PBEsol ΔSCF on r2SCAN+rVV10 geometries predicts that a surface O atom (bonded to H and Hf, and to Ti of the adsorbate; accepting an H bond from O; 0.1 Å above the adsorbate-free surface's top heavy atom) beside intact adsorbed Ti(OiPr)4 on hydroxylated m-HfO₂(1̄11) with terminal and bridging OH coverages of 2.3 and 2.3 nm⁻² (coverage = 0.57/nm2) (remark: its lab check passed, but had no case like this) has an EB(O 1s) (adsorbate-free surface E_vac = 0, calibrated to one experimental line) of 536.56 eV and an O 1s BE shift from the substrate signal of 1.21 eV.

HSE06 ΔSCF on r2SCAN+rVV10 geometries predicts that a surface O atom (bonded to H and 3 Zn; level with the adsorbate-free surface's top heavy atom) beside reacted acetic acid (split into C2H3O2 (on Zn) and H (on O)) on bare wurtzite ZnO(10-10) (coverage 0.75 per nm²) (remark: other products may be lower) has an EB(O 1s) (adsorbate-free surface E_vac = 0, calibrated to one experimental line) of 537.59 eV and an O 1s BE shift from the substrate signal of 2.22 eV.